Calculated properties

According to r²SCAN + spin-orbit coupling, CoPt$_{2}$Zn (Cmmm, no. 65) has a MCA constant of 1.50 MJ/m³ and a magnetocrystalline anisotropy energy of 0.52 meV per magnetic atom.
At the r²SCAN+rVV10 level, RbNaScCl$_{5}$ (C2/c, no. 15) shows an average Bader volume of Rb of 28.9 Å3, an average Bader volume of Na of 10.2 Å3, an average Bader volume of Sc of 9.6 Å3 and an average Bader volume of Cl of 34.8 Å3.
According to r²SCAN, CaMgRh (Pnma, no. 62) has a Ca-site V$_{zz}$ of 1.09 ×10²¹ V/m², a quadrupole asymmetry parameter for calcium of 0.05, a magnitude of C$_{Q}$(Ca) of 1.08 MHz, a highest NQR transition frequency for Ca of 0.231 MHz, a Mg-site V$_{zz}$ of -0.52 ×10²¹ V/m² and a quadrupole asymmetry parameter for magnesium of 0.12.
According to r²SCAN, CaMgPd$_{2}$Si$_{2}$ (P-3m1, no. 164) has a C11 of 184 GPa, a C12 of 75.2 GPa, a C13 of 45.5 GPa, a C33 of 115 GPa, a C44 of 30.9 GPa and a C14 of 12.2 GPa.
At the r²SCAN level, Sr$_{2}$Pt$_{7}$ZnP$_{3}$ (I-4m2, no. 119) shows a density of states at the Fermi level with spin-orbit coupling of 0.38 per eV per atom.
According to r²SCAN, La$_{2}$ZnGa$_{7}$ (P-4m2, no. 115) has a reflectance at 450 nm of 61 %, a reflectance at 550 nm of 61 %, a reflectance at 633 nm of 62 % and a reflectance at 650 nm of 63 %.
According to HSE, K$_{2}$ThSb$_{2}$O$_{6}$ (P-3m1, no. 164) has a theoretical energy gap of 4.42 eV.
According to r²SCAN, Hf$_{2}$CuAs (P2$_{1}$/m, no. 11) has a density of states at the Fermi level with spin-orbit coupling of 0.52 per eV per atom.
At the r²SCAN level, La$_{2}$YAg$_{5}$ (I4/mmm, no. 139) shows an electronic density of states at the Fermi level N(E$_{F}$) of 0.80 per eV per atom.
According to r²SCAN+rVV10, Ag(XeF$_{2}$)$_{2}$(PF$_{6}$) (I4/mcm, no. 140) has a bulk modulus B of 37 GPa.
At the r²SCAN level, the Mössbauer signal from 119Sn nuclei in La$_{2}$Pd$_{4}$SnSb$_{3}$ (P-4m2, no. 115) shows a Sn isomer shift δ (vs. CaSnO$_{3}$ or SnO$_{2}$) of 2.03 mm/s, a tin quadrupole splitting Δ of 1.47 mm/s, a Sn-site V$_{zz}$ of -17.7 ×10²¹ V/m² and a quadrupole asymmetry parameter for tin of 0.00.
According to r²SCAN, Ta$_{3}$Nb$_{3}$B$_{4}$ (Amm2, no. 38) has a volume-normalized absorption cross section of a small nanosphere in water (400–700 nm) of 12 μm²/μm³ and a volume-normalized absorption cross section of a small nanosphere in water (700–1350 nm) of 4.6 μm²/μm³.